Within DFT (r2SCAN), an In atom (neighbours O at 2.09, 2.09, 2.14 and 2.30 Å; H at 1.84 Å; nearest metal Ga at 3.14 Å; 1.84 Å from the defect) at an O vacancy holding one H (charge -1; as H on metal; the missing O was bonded to 1 In, 2 Ga and 1 Zn; nearest metals Ga at 2.0 Å, Zn at 2.0 Å, Ga at 2.2 Å, In at 2.4 Å and Zn at 3.3 Å) in amorphous InGaZnO4 (remark: such values missed their lab check, which had only other elements; a learned potential made the glass; it may ionize in a larger cell; metals trap two of the electrons, and in HSE06 such forms are almost never as stable as charge +1) is found to have a quadrupole coupling C_Q of ¹¹⁵In of -166 MHz and a field-gradient asymmetry η of 0.78.